DFT (r2SCAN) gives a (11-20)-oriented surface of Hf3Co2NiSi3 (P3m1) (7.9 Å film) a nearest-neighbor distance averaged over all atoms of 2.350 angstrom, a slab thickness d between the centres of the outermost atoms of 6.326 angstrom and a minimum distance between any two atoms of 2.221 angstrom. hybrid DFT (HSE06) predicts that an In_Pb center in PbB4O7 (Pmn21) (1 in 4) has a unit-cell parameter a of 10.86 angstrom, a unit-cell parameter b of 4.450 angstrom, a c-axis lattice parameter of 4.237 angstrom, a mean distance between the dopant and its 5 nearest neighbours of 2.412 angstrom and a relative variation of the volume per atom of -0.376 %.